Computed values

compound, space group, functional, result
Y2TaIr3, P63/mmc, r2SCAN, field gradient Vzz (Ir) 16.0 ×10²¹ V/m²; field gradient's asymmetry (Ir) 0.67; quadrupole coupling size (Ir) 315 MHz; highest NQR line (Ir) 169 MHz
cesium copper mercury bromide Cs2CuHgBr6, "I4/mmm, #139", r2SCAN+U+rVV10, field gradient Vzz (Hg) -39.4 ×10²¹ V/m²; field gradient's asymmetry (Hg) 0.00; quadrupole coupling size (Hg) 368 MHz; highest NQR line (Hg) 184 MHz
Hf2CoPt9 intermetallic, "P4/mmm, #123", r2SCAN, field gradient Vzz (Hf) 1.93 ×10²¹ V/m²; field gradient's asymmetry (Hf) 0.46; quadrupole coupling size (Hf) 158 MHz; highest NQR line (Hf) 33.0 MHz; field gradient Vzz (Co) -2.97 ×10²¹ V/m²; field gradient's asymmetry (Co) 0.52
Cs2HgIn2Cl6, P-1, r2SCAN+rVV10, field gradient Vzz (Hg) 5.85 ×10²¹ V/m²; field gradient's asymmetry (Hg) 0.81
RbAuZrTe3, P21/m, r2SCAN+rVV10, field gradient Vzz (Au) 5.03 ×10²¹ V/m²; field gradient's asymmetry (Au) 0.51
TiTa2Ir, Ama2, r2SCAN, field gradient Vzz (Ir) -4.07 ×10²¹ V/m²; field gradient's asymmetry (Ir) 0.83
BaSr2Zn2 intermetallic, "C2/m, #12", r2SCAN, field gradient Vzz (Ba) -10.0 ×10²¹ V/m²; field gradient's asymmetry (Ba) 0.11; quadrupole coupling size (Ba) 57.2 MHz; highest NQR line (Ba) 28.6 MHz; field gradient Vzz (Sr) -2.91 ×10²¹ V/m²; field gradient's asymmetry (Sr) 0.94
nickel iridium selenide NiIrSe6, "P-1, #2", r2SCAN, field gradient Vzz (Ir) 6.14 ×10²¹ V/m²; field gradient's asymmetry (Ir) 0.82